{"formula": "AsRhSc", "sg": "Pnma", "xc": "r2SCAN", "cell volume per atom [Å³ per atom]": 16.4}